Within r2SCAN+rVV10, SrTiO₃ (perovskite, 8 f.u. cell, 2 La in place of Sr, 2 Sc in place of Ti) (one quasi-random cell, stress-free, space group Cc) (remark: not checked against measurements) is found to have an average Sc bond length of 2.059 Å, a min. Sc bond length of 2.008 Å, an ECoN(Sc) of 5.9, a maximum scandium offset with respect to its site in the ideal structure of 0.07 Å and a maximum oxygen offset with respect to its site in the ideal structure of 0.40 Å.